{"formula": "amorphous InGaZnO4 with a low mass density of 5.24 g cm⁻³", "case": "O atom (bonded to 2 In and 2 Zn; 3.84 Å from the defect) at interstitial H (charge +1; as a hydroxyl; nearest metals In at 2.6 Å, In at 2.6 Å, In at 2.9 Å, Ga at 3.1 Å and In at 3.1 Å)", "xc": "HSE06 on r2SCAN geometries", "remark": "such values missed their lab check; a learned potential made the glass; the sign means little, as η is near 1", "¹⁷O quadrupolar coupling constant C_Q [MHz]": 1.85}
{"formula": "Si_Sn in free-standing monolayer 1T-SnS2", "xc": "dielectric-dependent range-separated hybrid r2SCAN", "remark": "one charge is never the lowest in HSE06 (negative U); such values missed their lab check", "double donor level (2+/+) above Ev [eV]": 1.31, "double donor level (2+/+) below Ec [eV]": 2.27, "(+2/+1) transition level referenced to vacuum [eV]": -6.72}